bare Cu(110) slab, recoil ejection of Cu from the surface, kick along the outward normal to the Cu atom, which has 11 Cu-Cu bonds to the surface and lies 1.14 Å below the highest atom, 0.72 nm² cell at 0 K, one trajectory after a recoil of 5.978 eV
functional: r²SCAN molecular dynamics
magnetic moment within the Cu's atomic spheres (at 98.04 fs): 0.00 μB
magnetic moment within the Cu's atomic spheres (at 120.01 fs): 0.00 μB
magnetic moment within the Cu's atomic spheres (at 147.49 fs): 0.00 μB
magnetic moment within the Cu's atomic spheres (at 175.93 fs): 0.24 μB
magnetic moment within the Cu's atomic spheres (at 217.78 fs): 0.29 μB